Calculated properties

## KF3 [Pnnm], temperature: 300
PET-OMAD, anharmonic (SCPH) (on a structure that the potential relaxed and DFT didn't) results
static frequency of the softest supercell mode at 300 K from SCPH with an MLIP: 15 cm^-1
lowest static phonon frequency among unit-cell-doubling modes at 300 K from SCPH using a machine-learning interatomic potential: 15 cm^-1
lowest static optical phonon frequency at Γ, if that mode is polar (SCPH, ML potential, 300 K): 42 cm^-1
anharmonicity measure σ^A at 300 K (SCPH, MLIP): 0.49
vibrational contribution to the free energy at 300 K by SCPH with a machine-learned force field (MLFF): -22.3 meV/atom

## cesium iodide [Cmcm], temperature: 300
PET-OMAD, anharmonic (SCPH) (on a structure that the potential relaxed and DFT didn't) results
static frequency of the softest supercell mode at 300 K from SCPH with an MLIP: 7 cm^-1
lowest static phonon frequency among unit-cell-doubling modes at 300 K from SCPH using a machine-learning interatomic potential: 8 cm^-1
anharmonicity measure σ^A at 300 K (SCPH, MLIP): 0.47
vibrational contribution to the free energy at 300 K by SCPH with a machine-learned force field (MLFF): -119.8 meV/atom
temperature above which the structure is dynamically stable by SCPH with a machine-learning interatomic potential: 0.0 K